{"compound": "Li2AgPSe2S2", "space_group": "Fmm2", "method": "r²SCAN+D4", "mean high-frequency relative permittivity": 5.433, "mean long-wavelength refractive index": 2.331}
{"compound": "Ag3VS2Se2", "space_group": "No. 35", "system": "cell parameters taken from Na3VS2Se2", "method": "DFT (r2SCAN)", "remark": "doubtful", "mean high-frequency relative permittivity": 3.708, "mean long-wavelength refractive index": 1.925}
{"compound": "KNaYScTe4", "space_group": "No. 10", "method": "SOGGA", "remark": "doubtful", "mean high-frequency relative permittivity": 8.062, "mean long-wavelength refractive index": 2.839}
{"compound": "NaNbO2", "space_group": "No. 160", "method": "DFT (r2SCAN)", "mean high-frequency relative permittivity": 7.663, "mean long-wavelength refractive index": 2.768}
{"compound": "calcium trisulfide (CaS3)", "space_group": "No. 113", "method": "DFT (PBEsol)", "mean high-frequency relative permittivity": 8.315, "mean long-wavelength refractive index": 2.884}
{"compound": "Fr2TlInI3Br", "space_group": "Pm", "method": "DFT (PBEsol)", "mean high-frequency relative permittivity": 4.165, "mean long-wavelength refractive index": 2.041}
{"compound": "AlInSSe2", "space_group": "No. 9", "method": "r²SCAN+D3(BJ)", "mean high-frequency relative permittivity": 5.649, "mean long-wavelength refractive index": 2.377}
{"compound": "NaCuC2", "space_group": "No. 123", "system": "+1% strain along [100], no Poisson relaxation", "method": "r²SCAN+D4", "remark": "doubtful", "mean high-frequency relative permittivity": 4.573, "mean long-wavelength refractive index": 2.138}
{"compound": "SnPbGeTe3", "space_group": "No. 9", "method": "DFT (r2SCAN)", "remark": "doubtful", "mean high-frequency relative permittivity": 24.27, "mean long-wavelength refractive index": 4.927}
{"compound": "BiSb3Ge2O10", "space_group": "No. 1", "method": "DFT (PBEsol)", "mean high-frequency relative permittivity": 5.185, "mean long-wavelength refractive index": 2.277}
{"compound": "Y4Te3Se2S2", "space_group": "No. 5", "method": "r²SCAN+D3(BJ)-ATM", "mean high-frequency relative permittivity": 7.445, "mean long-wavelength refractive index": 2.729}
{"compound": "LiGaSSe", "space_group": "I212121", "method": "DFT (PBEsol)", "mean high-frequency relative permittivity": 5.550, "mean long-wavelength refractive index": 2.356}
{"compound": "BeZnSi2SbP3", "space_group": "No. 1", "method": "DFT (r2SCAN)", "remark": "doubtful", "mean high-frequency relative permittivity": 10.45, "mean long-wavelength refractive index": 3.232}
{"compound": "ordered Cd0.2Zn0.8Se0.8Te0.2", "space_group": "No. 8", "method": "DFT (PBEsol)", "remark": "doubtful", "mean high-frequency relative permittivity": 7.995, "mean long-wavelength refractive index": 2.828}
{"compound": "KNaSnPbBr6", "space_group": "R3", "method": "DFT-LDA", "remark": "doubtful", "mean high-frequency relative permittivity": 4.453, "mean long-wavelength refractive index": 2.110}
{"compound": "Sr2GeSe4", "space_group": "Ama2", "method": "GAM", "mean high-frequency relative permittivity": 5.744, "mean long-wavelength refractive index": 2.397}
{"compound": "ZrSn5N8", "space_group": "No. 166", "method": "DFT (PBEsol)", "remark": "doubtful", "mean high-frequency relative permittivity": 8.838, "directionally averaged lattice thermal conductivity κL at room temperature [W/m-K]": 21.31, "lattice thermal conductivity κ⊥ (normal to c) at room temperature [W/m-K]": 20.75, "lattice thermal conductivity κL along c at room temperature [W/m-K]": 22.42, "isotropic average of the lattice thermal conductivity tensor at room temperature in the absence of isotopic disorder [W/m-K]": 21.95, "mean long-wavelength refractive index": 2.973}
{"compound": "ZnGa2SeSTe2", "space_group": "No. 1", "method": "DFT (PBEsol)", "remark": "doubtful", "mean high-frequency relative permittivity": 9.188, "mean long-wavelength refractive index": 3.031}
{"compound": "Li2BF5", "space_group": "No. 141", "method": "DFT (r2SCAN)", "mean high-frequency relative permittivity": 1.847, "mean long-wavelength refractive index": 1.359, "double refraction (ne − no)": -0.010}
{"compound": "SrGe2Se3", "space_group": "P-3m1", "method": "DFT-LDA", "remark": "doubtful", "mean high-frequency relative permittivity": 15.74, "mean long-wavelength refractive index": 3.967}
{"compound": "Cs2NaIrCl6", "space_group": "No. 225", "system": "uniaxial strain ε = +1.6% along [110]", "method": "DFT-LDA", "remark": "doubtful", "mean high-frequency relative permittivity": 3.339, "mean long-wavelength refractive index": 1.827}
{"compound": "LaScAg2F8", "space_group": "No. 139", "method": "r²SCAN+D3(BJ)-ATM", "mean high-frequency relative permittivity": 2.752, "mean long-wavelength refractive index": 1.659, "double refraction (ne − no)": -0.007}
{"compound": "TaAsO5", "space_group": "P4/n", "method": "r²SCAN+D3(BJ)-ATM", "mean high-frequency relative permittivity": 4.041, "mean long-wavelength refractive index": 2.010, "double refraction (ne − no)": 0.036}
{"compound": "lead tetroxide (Pb3O4)", "space_group": "No. 55", "method": "AK13", "mean high-frequency relative permittivity": 5.394, "mean long-wavelength refractive index": 2.322, "experimental value": "Pb3O4 (P42/mbc): refractive index 2.42 (at 589 nm)"}